Computed values

* bilayer GaSe (parallel, AbbA BccB → AbbA CaaC sliding), P⊥ = 4 GPa, sites bottom → top, anions uppercase: LDA (remark: not checked against measurements) 2D elastic constant C11 of one layer 80.8 N/m, 2D elastic constant C12 of one layer 19.1 N/m
* Hf (space group P6_3/mmc, no. 194), interstitial Ag (Ag(i)) diffusion: optB86b-vdW on r2SCAN geometries (remark: not checked against measurements; too small to resolve in some methods; activation energies built on it missed their lab check) migration barrier (in all three dimensions) 0.10 eV
* Sn segregated to the coincidence interface between Mo(110) and body-centered cubic Ta(110), Γ = 1/0.63 atoms/nm², 9:8 interface supercell, twisted by 19.5°, Ta lattice strained 1.1% and 1.1%: PBEsol (remark: the same calculation in r2SCAN missed its lab check; an idealized interface, with no sites tried inside the Ta; an atom of the conductor has entered the other material) Rice-Wang change in the work of separation per solute atom (negative if embrittling) (solute on the Ta fracture surface) -2.51 eV
* amorphous Ga-Zn oxide (Ga:Zn = 1:5), Zn atom (bonded to 4 O at 1.91 to 2.04 Å), defect-free, quenched sample 5: LAK on r2SCAN geometries (remark: such values missed their lab check; a learned potential made the glass; the sign means little, as η is near 1) quadrupole coupling C_Q of ⁶⁷Zn 20.2 MHz
* amorphous Ga-Zn oxide (Ga:Zn = 1:1), Ga atom (bonded to 4 O; 1.78 Å from the defect) at an O vacancy (charge +2; the missing O was bonded to 3 Ga; nearest metals Ga at 1.8 Å, Ga at 1.8 Å, Ga at 2.3 Å, Zn at 3.3 Å and Zn at 3.4 Å): r2SCAN (remark: such values missed their lab check; a learned potential made the glass; includes a lasting rearrangement of the glass) quadrupole coupling C_Q of ⁷¹Ga 10.1 MHz, field-gradient asymmetry η 0.79
* zircon-type ZrSiO4, P(Si)–P(Si) complex, ground-state structure at each charge state q: DD-r2SCAN (remark: the pair may not be bound; not checked against measurements) transition level above valence band (0/-2) 6.72 eV, pressure coefficient of the transition level's height above the valence band (0/-2) 23 meV/GPa, pressure coefficient of the transition level's depth below the conduction band (0/-2) 4 meV/GPa
* Rh (space group Fm-3m, no. 225), cleavage fracture on a (111) plane decorated with Te_Rh substitutional defects, 4.0 Te atoms/nm² (1 per 4 primitive surface cells), charge-neutral supercell, cleaved between atomic layers 2.19 Å apart, Te on the relaxed cleavage surface: r2SCAN Bader charge of Te 0.22 e, shortest Te-Rh distance 2.587 Å, height of Te above the outermost host atom 0.85 Å
* wurtzite GaN, As(N)–H(i) complex, charge 0, spin 1/2, about Cs symmetry, nucleus: N with 4 Ga at 1.93 to 1.97 Å, 1.97 Å from the atom with the most spin: PBEsol on HSE06 geometries (remark: this charge is never the stable one) isotropic ¹⁴N hyperfine coupling a 33.7 MHz, axial ¹⁴N hyperfine coupling b (A∥ = a + 2b) 2.50 MHz, quadrupole coupling eQVzz/h of ¹⁴N 0.30 MHz, net spin on the atom (in its Voronoi cell) 0.063 electrons
* aqueous cleavage of the Si-As bond of SiF3-AsH2 (a cluster model of arsenic-doped silicon) by F⁻, explicit solvation by 3 further H2O, 1 mol dm⁻³ etchant, by an associative mechanism: ωB97M-V/C-PCM//B3LYP-D4 (remark: this method missed its lab check; no saddle was found, so a constrained structure stands in for it) Gibbs energy of the first transition state relative to the separated reactants (Si-F forms, 25 °C) 40.6 kJ/mol
* (101)-oriented alpha-cristobalite SiO2 with 4.9 Q3 Si-OH surface sites per nm², band of the Si-O stretch of O bonded to Mg and Si (one mode per cell) at the reacting site after the step Mg-O-H* + Hf(NMe2)4 → Mg-O-Hf(NMe2)3* + HNMe2 (earlier: MgCp2 binds at O-H and loses Cp as CpH, then H2O replaces the grafted group's Cp with OH, releasing CpH), A_cell = 1.6 nm²: rev-vdW-DF2 (remark: not checked against measurements; the product may have lower forms) infrared intensity (per cell, field normal to the surface) 210 km/mol
* β-phase Si3N4 (0001) surface with areal densities of 6.0 NH2/nm² and 6.0 NH/nm², band of the symmetric Si-Cl stretch of Cl bonded to Si (mixed with the skeletal bend at SiH bonded to two Cl and N; one mode per cell) at the reacting site after the step N-H* + SiHCl3 → N-SiHCl2* + HCl, A_cell = 1.5 nm²: rev-vdW-DF2 (remark: not checked against measurements; the product may have lower forms; less sure, as it couples to atoms that were held) infrared intensity (per cell, field normal to the surface) 15 km/mol
* zinc-blende InP (space group F-43m, no. 216), N(P)–H(i) complex, charge 0, C3v symmetry, local vibrational mode: the 4th highest of 4: r2SCAN (remark: may lie within the host's longitudinal optical band) harmonic wavenumber 361 cm-1, harmonic wavenumber (D in place of the defect's H) 355 cm-1, harmonic wavenumber (¹⁵N in place of ¹⁴N at the defect's N) 355 cm-1
* β-Ga2O3, Ti(Ga)–V(O) complex, 6 O around the Ga site (mean 2.00 Å) and 4 Ga around the O site (mean 2.01 Å), M = 1 μ_B for charge +2, 0 μ_B for charge +1, charge +1 in its metastable form: DD-r2SCAN (remark: one charge is never the lowest (negative U); it has rearranged away from the named sites; the pair isn't bound at some charges; the host also self-traps holes; such values missed their lab check) vertical emission energy if radiative (hole capture at charge +1) 1.99 eV
* Pd2Si (space group P-62m, no. 189), solute Os atoms, chemical-potential range limited by precipitation of the pure elements or by vacancies forming spontaneously, without other compounds as competing phases: PBEsol on r2SCAN geometries (remark: the same calculation in r2SCAN missed its lab check) equilibrium activation energy of diffusion by Pd vacancies, from its most stable site (Pd-rich) 3.14 eV, equilibrium activation energy of diffusion by Pd vacancies, from its most stable site (Si-rich) 1.99 eV
* the aqueous cleavage of the In-N bond of In(OH)F(H2O)-NHIn(OH)2(H2O) (a cluster model of InN) by H2O2 (keeping its O-O bond), 3 further explicit waters, etchant at 1 mol/L, a path on which the metal first binds the new group: B3LYP-D4/C-PCM (remark: this method missed its lab check; the metal has fewer neighbors than in many solids, so may react far more easily than its film; the metal may hold too few waters; ωB97M-V's barriers on metals are below measured ones; forms with a further bridge, which can be much lower, were left out) Gibbs energy rise at 25 °C (between the two points that set ωB97M-V's barrier) 63.4 kJ/mol
* monoclinic HfO2, Ti(Hf)–Li(i) complex, charge 0, spin 1/2, about C1 symmetry, nucleus: O with 1 Ti at 2.12 Å and 3 Hf at 2.13 to 2.22 Å, 2.12 Å from the atom with the most spin: r2SCAN on HSE06 geometries (remark: in a test radical the isotropic part was over 25% off the all-electron value) isotropic ¹⁷O hyperfine coupling a -0.07 MHz, axial ¹⁷O hyperfine coupling b (A∥ = a + 2b) -1.83 MHz